PET-OMAD-S+D3(BJ) (machine-learned potential) run on ordered SnS1.25Se0.75 (Pm), neutral vacant Se site (site 2 of 3), 24 atoms per supercell, pure elements as reference finished: formation energy = 1.38 eV